tetragonal BaPbO3 [I4/mcm] was studied in r2SCAN, where its in-plane electron effective mass m*ab equals 0.42 mₑ and its electron effective mass along [001] equals 0.29 mₑ.

cubic ZrRhPdAl [F4̄3m, #216] was studied in r2SCAN, where its interband imaginary permittivity ε″ at 0.5 eV equals 62, its interband imaginary permittivity ε″ at 0.75 eV equals 45, its interband imaginary permittivity ε″ at 1 eV equals 34, its interband imaginary permittivity ε″ at 1.25 eV equals 15, its interband imaginary permittivity ε″ at 1.5 eV equals 12 and its interband imaginary permittivity ε″ at 2 eV equals 9.7.

CsAsTeO6 [P312] was studied in r²SCAN shifted to the HSE06 gap, where its n∞ equals 1.73, its electronic part of the relative permittivity (εel) equals 3.00, its n(589 nm) equals 1.75, its birefringence Δn at long wavelengths equals 0.056, its Δn(589 nm) equals 0.061 and its νd equals 45.

Within r2SCAN, rhombohedral Ca₃TaNb₃N₈ [R3̄m, #166] is found to have a Ca 3d contribution to N(EF) in states per eV per Ca atom of 0.13, a Ta 5d contribution to N(EF) in states per eV per Ta atom of 0.14, a Nb 4d contribution to N(EF) in states per eV per Nb atom of 0.72 and a N 2p contribution to N(EF) in states per eV per N atom of 0.12.

Within r2SCAN, MnCo3 [P-6m2] is found to have a hyperbolic spectral bandwidth Δ(ħω) of 0.00 eV and an average interband ε₂ between 800 and 2500 nm of 40.

Within r2SCAN, tetragonal MgMo₄Rh₅ [P4/mmm, #123] is found to have an average net Bader charge per Mg atom of 1.55 e, an average net Bader charge per Mo atom of 0.72 e and an average net Bader charge per Rh atom of -0.88 e.

monoclinic Ag₂Sn₂Te₃ [P2₁/c, #14] was studied in r²SCAN+rVV10, where its average net Bader charge per Ag atom equals 0.13 e, its average net Bader charge per Sn atom equals 0.66 e and its average net Bader charge per Te atom equals -0.52 e.

monoclinic Mn₃O(PO₄)₃ [P2₁/m, #11] was studied in r²SCAN+U, where its formation energy equals -2.16 eV atom⁻¹.

Within r2SCAN, orthorhombic La₃O₂F₅ [Pnma, #62] is found to have a nearest-neighbour bond length d(La–O) of 2.35 angstrom and a nearest-neighbour bond length d(La–F) of 2.38 angstrom.

Within r2SCAN, tetragonal Na₃Hg₂ [P4₂/mnm, #136] is found to have a hyperbolic spectral bandwidth Δ(ħω) of 0.00 eV and an average interband ε₂ between 800 and 2500 nm of 28.

Within r2SCAN, MnNiRuZn [P4mm] is found to have a formation energy of -0.16 eV atom⁻¹.

Within r2SCAN, hexagonal ScHf₂Zr₃ [P6̄2m, #189] is found to have an interstitial electron count per f.u. of 0.09.

tetragonal SrAgAu₂In [I4̄m2, #119] was studied in r2SCAN, where its closest Au–Au contact distance equals 2.73 angstrom, its nearest-neighbour bond length d(Ag–Au) equals 2.83 angstrom, its nearest-neighbour bond length d(Au–In) equals 2.83 angstrom and its nearest-neighbour bond length d(Sr–Au) equals 3.33 angstrom.

Within r2SCAN, CaCu2Zn2 [I4/mmm] is found to have a Vzz(Ca) of 0.79 ×10²¹ V/m², a (Vxx − Vyy)/Vzz at the Ca site of 0.00, an absolute value of eQV_zz/h at the calcium nucleus of 0.777 MHz and a highest Ca NQR frequency of 0.166 MHz.

tetragonal NiCu₄Au₂ [I4/mmm, #139] was studied in r2SCAN, where its density of states at the Fermi energy including spin-orbit interaction equals 0.39 per eV per atom.

Within r²SCAN+rVV10, monoclinic Cs₃PaU₂Se₆ [C2/m, #12] is found to have a formation energy of -1.60 eV atom⁻¹.